amorphous SiO<sub>2</sub> with 4.1 OH/nm², bis(cyclopentadienyl)ruthenium adsorbed, 1.45 nm² cell
functional: transition-state theory on HSE06-D3(BJ)//r²SCAN+rVV10
remark: not checked against measurements; one patch of a glass that a learned potential made; the slab has a lower form
Arrhenius parameter E<sub>a</sub> of molecular desorption at 250 °C: 0.94 eV
log10 of the first-order rate constant for molecular desorption in s⁻¹ at 150 °C: 5.4
log10 of the first-order rate constant for molecular desorption in s⁻¹ at 250 °C: 7.5
log10 of the first-order rate constant for molecular desorption in s⁻¹ at 350 °C: 9.0
log10 of the first-order rate constant for molecular desorption in s⁻¹ at 450 °C: 10.0

amorphous Si<sub>3</sub>N<sub>4</sub> with 4.3 NH<sub>2</sub> and 4.3 NH per 100 Å² of surface, bis(ethylcyclopentadienyl)ruthenium adsorbed on a full inhibitor layer of acetic acid (bound by AcOH + NH2* → C2H3O2* + NH3; 4.3 per nm²), less one molecule per cell,, 1.16 nm² cell
functional: transition-state theory on rev-vdW-DF2//r²SCAN+rVV10
remark: not checked against measurements; one patch of a glass that a learned potential made; the slab has a lower form; with estimated vibrations
Arrhenius parameter E<sub>a</sub> of molecular desorption at 250 °C: 0.69 eV
log10 of the first-order rate constant for molecular desorption in s⁻¹ at 150 °C: 9.9
log10 of the first-order rate constant for molecular desorption in s⁻¹ at 250 °C: 11.5
log10 of the first-order rate constant for molecular desorption in s⁻¹ at 350 °C: 12.6